Simulation summary

According to one-shot HSE06 on r2SCAN+rVV10 orbitals and geometries, an antipolar o-ZrO2 (001) film (Pbca, freestanding, 6 cation layers thick) (indexed on a 10.1 × 5.3 × 5.1 Å cell, bare, doped with 2 N for O and 1 O vacancy per 53 Å² cell, dopants in the outermost cation layer) (remark: not checked against measurements; includes a lasting rearrangement of the host; the k-mesh can miss a band edge) has a vacuum level on the side nearer the dopants minus the valence band edge energy of 7.27 eV, an E_vac − E_VBM at the far surface of 6.94 eV, an electron affinity E_ea of the film face nearer the dopant atoms of 2.99 eV, a depth of the conduction band minimum below the vacuum level of the far face of 2.66 eV and a theoretical E_g (counting any surface states) of 4.28 eV. At the r2SCAN meta-GGA level, a titanium vacancy in rutile titania (space group P42/mnm, #136) (μ_tot(q = -2) = 0 μB, μ_tot(q = -3) = 1 μB, q = -3 in a metastable atomic configuration) (remark: one charge is never the lowest (negative U); one charge would lose its carrier to a band; depends on the cell's size) shows an offset ΔQ of the potential energy curve minima for charge states -2 and -3 of 0.62 amu^½ Å and a largest shift in atomic position between the relaxed -2 and -3 charge states of 0.03 angstrom. According to B3LYP-D4/C-PCM, the aqueous NH3-assisted hydrolysis intermediate for Si-Ge bond scission in the SiGe model cluster SiH(GeH3)2-GeH3 (3 further explicit waters, etchant at 1 mol/L, direct path with no adduct; at this point: with the bond broken and a new group on the center) has a Si–Ge distance to the leaving group of 4.324 angstrom, a Si–O bond distance (new bond) of 1.668 angstrom and an angle between the newly formed bond and the leaving-group bond of 42 deg. According to r2SCAN meta-GGA, an O atom (bonded to 1 In and 2 Ga; 3.73 Å from the defect) at an O vacancy (charge 0; the missing O was bonded to 2 In and 2 Ga; nearest metals Ga at 1.5 Å, In at 1.8 Å, In at 2.2 Å, Ga at 2.5 Å and Ga at 3.7 Å) in indium gallium oxide (amorphous, 1 In per 2 Ga) (remark: such values missed their lab check; a learned potential made the glass) has a NQCC C_Q for ¹⁷O of 5.31 MHz and a η (EFG) of 0.39. According to rev-vdW-DF2, the reaction (CH3)2NNH2* → N(CH3)2* + NH2* on Ru(0001) precovered with 1.3 cod per nm² (1.59 nm² cell, cod: 1,5-cyclooctadiene) (remark: this method missed its lab check on clean surfaces' barriers; any barrier to entering the layer is left out) has a transition-state energy relative to the gas-phase reactant of -1.13 eV. At the B3LYP-D4/C-PCM level, the first intermediate in the aqueous cleavage of the Ti-O bond of Ti(OH)3-OSi(OH)3 (a cluster model of a silicate of Ti) by H2O2 (keeping its O-O bond) (3 further explicit waters, etchant at 1 mol/L, a path on which the metal first binds the new group; at this point: with the bond whole and a new group other than water on the metal) shows a Ti–O distance to the leaving group of 1.811 angstrom. At the HSE06 on r2SCAN geometries level, an O atom (bonded to 3 In and 1 Zn; 3.99 Å from the defect) at interstitial H (charge +1; as a hydroxyl; nearest metals In at 2.6 Å, Zn at 2.6 Å, In at 2.6 Å, In at 2.7 Å and In at 3.2 Å) in indium zinc oxide (amorphous, 1 In per 1 Zn) (remark: such values missed their lab check; a learned potential made the glass) shows a NQCC C_Q for ¹⁷O of 2.38 MHz. At the r2SCAN+rVV10 level, an F atom (bonded to Ti; accepting an H bond from O; one of 2 alike) of intact adsorbed TiF4 on surface-hydroxylated m-HfO2(-111) (2.3 OH_t and 2.3 OH_br per nm²) (surface coverage 0.76 nm⁻²) shows a F-Ti bond distance of 1.82 angstrom, a H···A hydrogen-bond length (accepted from O) of 1.74 angstrom and a height relative to the topmost heavy atom of the surface before adsorption of 1.4 angstrom. According to r2SCAN+rVV10, initially bare hexagonal La2O3(0001), after replacing 3.3 O per nm² by 2 Br each (1.20 nm² cell) (remark: a rebuilt layer, which a real surface needn't reach; from a provisional projection) has a mean ICOHP of the intact La–O back bonds before modification, for surface La bonded to 3 Br of the added atoms of -2.80 eV and a mean ICOHP of the intact La–O back bonds after modification, for surface La bonded to 3 added Br of -4.32 eV. According to rev-vdW-DF2, CCOH adsorbed on the Ir (100) facet (remark: this method missed its lab check) has a formation energy referenced to gas-phase CH4, H2O and H2 of 2.16 eV. According to PW6B95-D3(BJ)//ωB97X-D3(BJ), the entrance-channel complex of the gas-phase HfH3I + AlH3 → HfH4 + AlH2I exchange reaction (total electron spin 0) (remark: not checked against measurements) has a H(298 K) − ΣH(free reactants, 298 K) of -189.6 kJ/mol. At the DD-r2SCAN level, a carbon-for-arsenic substitution paired with a beryllium-for-boron substitution in cubic boron arsenide (charge-state-specific ground-state geometry) (remark: not checked against measurements) shows a trace of the relaxation volume tensor for q = -1, E_F at the VBM of -10.3 Å^3, a trace of the relaxation volume tensor for q = -1, E_F at the CBM of -9.3 Å^3, a formation energy shift per percent of tensile biaxial (001) strain, q = -1, at E_F = E_V of 143 meV/%, a lowest slope of formation energy vs. tensile strain among defect orientations, uniaxial stress along [110], charge -1, Fermi level at the valence band maximum of 65 meV/% and a maximum strain derivative of the defect formation energy over orientations, uniaxial tension along [110], charge state -1, Fermi level at the VBM of 75 meV/%.